MACE-MPA-0 (machine-learned potential) run on TiNb₂Co₆Ga₃ intermetallic (Immm) finished: volume = 12.8 Å³ per atom
r²SCAN run on Ta₃Ti₃Ge₂Si (P-62m), lattice fixed to that of Zr₃Ti₃Ge₂Si finished: calculated band gap = 0.00 eV